## wurtzite GaN (space group P63mc), Cd on Ga's site next to Cd on Ga's site, charge -1, spin 1/2, about Cs symmetry, nucleus: Ga with 4 N at 1.90 to 1.96 Å, 3.09 Å from the atom with the most spin
r2SCAN on HSE06 geometries results
nuclear quadrupole coupling constant (NQCC) of gallium-69: -9.80 MHz
integrated spin magnetization in the atom's Voronoi volume: -0.003 electrons

## β-gallium sesquioxide (space group C2/m, monoclinic), Zr-Zn pair (Zr_Ga–Zn_Ga), charge +1, spin 1/2, on the Ga site with 4 O at a mean 1.84 Å and the Ga site with 6 O at a mean 2.00 Å, about C1 symmetry, nucleus: Ga with 4 O at 1.83 to 1.88 Å, 3.25 Å from the atom with the most spin
r2SCAN on HSE06 geometries results
nuclear quadrupole coupling constant (NQCC) of gallium-69: 20.1 MHz
integrated spin magnetization in the atom's Voronoi volume: -0.003 electrons